Computed values

compound  case  theory  remark  energy change from the stoichiometric interface (relative to F2 at 0 K, uncorrected) [eV per F added]
wurtzite-phase Al0.67Sc0.33N(0001) layer between two platinum (111) contacts held at the same potential  8 cation planes thick, ordered alloy with zigzag chains of the rarer cation, fcc Pt strained to fit the film, single domain, with 1/3 F added for each outermost cation at its top interface, polarized away from the top interface  RPBE on r²SCAN+rVV10 geometries  not checked against measurements; an interface reacted; includes any change in the interface's reconstruction  -2.00